- bare W(110), surface W atom (bonded to H and 10 W, and to 2 C of the adsorbate; 0.1 Å above the adsorbate-free surface's top heavy atom; one of 2 alike) beside the adsorbed product of the step ZnEt* → Zn* + Et* (earlier: ZnEt2 dissociates at its bond to Et), coverage 0.88 per nm²: r2SCAN on r2SCAN+rVV10 geometries (remark: the product may have lower forms) net Bader charge of the tungsten atom in the ground state 0.26 e, q_Bader(W) with the core hole (hole charge included) -0.32 e, range of initial-state W 4f7/2 core-level shifts among like atoms (max − min) 0.09 eV